Computed values

Ne (Pm-3n) by rVV10 (remark: doubtful: two programs disagree under rVV10; without LO-TO splitting) => highest-frequency Γ mode without LO–TO splitting 131 1/cm
Nb$_{4}$Se$_{3}$S (#187) by PET-OMAD-S (machine-learned potential) => Hill shear modulus 67.58 GPa, E$_{VRH}$ 176.7 GPa, C$_{11}$ 200.3 GPa, C$_{12}$ 103.1 GPa, C$_{13}$ 135.8 GPa, C$_{33}$ 258.1 GPa
Ca$_{2}$H$_{3}$Cl (#164) by GGA-PBEsol (remark: doubtful: it relaxed to a cell whose proportions differ from the given one's by over 8%) => theoretical VBM–CBM gap 1.27 eV
MgY2 (P4/mmm) by revTPSS => mean density of states in a window of roughly ±0.2 eV centred on E$_{F}$ 1.378 states/eV per atom
BiGaO$_{3}$ (#8), external pressure of 12 GPa by r²SCAN (remark: doubtful: the cell may not be fully relaxed) => lowest zone-center optical phonon frequency (negative if imaginary) 25.18 1/cm, average high-frequency dielectric constant 5.526
Cd$_{5}$ZnS$_{4}$Te$_{2}$ (#156) by GGA-PBEsol => average volume per atom 26.7 Å^3/atom
Cd$_{3}$PbSe$_{4}$ (#47), lattice parameters set to Ca$_{3}$PbSe$_{4}$ values by r²SCAN => mean density of states in a window of roughly ±0.2 eV centred on E$_{F}$ 0.104 states/eV per atom
Ti$_{2}$TaNi (#123) by HSE => θ$_{D}$ from elastic constants 381.0 K
alpha-quartz SiO2 (P3221) by PET-OMAD-S (machine-learned potential) => average κ$_{L}$ at 300 K 5.402 W/m-K, lattice contribution to the thermal conductivity normal to the c axis at 300 K 4.137 W/m-K, κ$_{L}$ along the c axis at 300 K 7.934 W/m-K, average lattice thermal conductivity of the isotopically pure crystal at 300 K 5.413 W/m-K; vs measured: thermal conductivity 7.8 W/(m K) (quartz), thermal conductivity 0.0621 W/(cm K) (quartz, single crystal, in the basal plane, 300 K, recommended values, high purity), thermal conductivity 10 W/(m K) (low quartz, single crystal, along c, 298 K)
TiCrNiAl (#216) by HSE (remark: without LO-TO splitting) => highest-frequency Γ mode without LO–TO splitting 319 1/cm
Ti$_{2}$ZrMoN$_{4}$ (#187) by GGA-PBEsol => formation energy -1.32 eV/atom
Ba2IrZnO6 (Fm-3m), at 3 GPa by AM05+U (remark: not the ground state) => mean density of states in a window of roughly ±0.2 eV centred on E$_{F}$ 0.521 states/eV per atom, electron spin polarization in an energy window around E$_{F}$ 18.00 %, maximum spin magnetic moment on a single atom 1.060 μB
HgAs$_{4}$Sb$_{4}$S (#160) by GGA-PBEsol => formation energy 0.12 eV/atom
TiHfCAs (P63mc) by GGA-PBEsol => mean density of states in a window of roughly ±0.2 eV centred on E$_{F}$ 0.625 states/eV per atom, Hill shear modulus 80.95 GPa, E$_{VRH}$ 211.0 GPa, C$_{11}$ 233.2 GPa, C$_{12}$ 146.6 GPa, C$_{13}$ 138.8 GPa
ScZrRhCu (#216) by PET-OMAD-S (machine-learned potential) (remark: without LO-TO splitting) => highest-frequency Γ mode without LO–TO splitting 232 1/cm
MgPtCuIn (#216) by HSE => mean density of states in a window of roughly ±0.2 eV centred on E$_{F}$ 0.247 states/eV per atom, average band velocity magnitude at E$_{F}$ 13.40 10⁵ m/s, Hill shear modulus 34.57 GPa, E$_{VRH}$ 94.29 GPa, C$_{11}$ 130.1 GPa, C$_{12}$ 108.0 GPa
IrCuZnGa (#119) by r²SCAN+SOC => formation energy -0.25 eV/atom
CoSi (#62) by SG4 => mean density of states in a window of roughly ±0.2 eV centred on E$_{F}$ 0.608 states/eV per atom
AgCuAl (#187) by r²SCAN => mean density of states in a window of roughly ±0.2 eV centred on E$_{F}$ 0.180 states/eV per atom, average band velocity magnitude at E$_{F}$ 12.44 10⁵ m/s
Bi2OS2 (P4/nmm), +3% biaxial strain in the (110) plane by HSE06+D3 => strain perpendicular to the (110) plane -0.904 %
Pb$_{3}$SnO$_{6}$ (#148), external pressure of 3 GPa by r²SCAN => average volume per atom 14.1 Å^3/atom
PbSn$_{4}$SeTe$_{4}$ (#107) by DFT-LDA => formation energy -0.28 eV/atom
Mg2CdNd (Fm-3m) by PBEsol+U (remark: doubtful: the run may have ended in a false, metastable or unconverged electronic or spin state) => mean density of states in a window of roughly ±0.4 eV centred on E$_{F}$ 1.264 states/eV per atom, electron spin polarization in an energy window around E$_{F}$ 59.53 %, maximum spin magnetic moment on a single atom 3.667 μB
GaAlB$_{2}$N$_{4}$ (#160), +1% isotropic strain within the (0001) plane by DSH => theoretical smallest direct gap 5.730 eV